First-principles data

At the DFT-LDA level, F8 Nb1 Sc1 (Amm2, No. 38) (remark: doubtful: it includes the strain energy of another functional's geometry) shows a heat of formation of -3.58 eV/atom. At the DFT-LDA level, Se2 Sn2 Te3 Zn3 (C2/m, No. 12) (remark: doubtful: it includes the strain energy of another functional's geometry) shows a heat of formation of -0.24 eV/atom. According to r2SCAN meta-GGA, Co8 Hf1 (I4/mmm, No. 139) has a heat of formation of -0.04 eV/atom. According to SCAN+rVV10, Hf6VSb2 (P-62m) (remark: doubtful: it includes the strain energy of another functional's geometry) has a heat of formation of -0.36 eV/atom.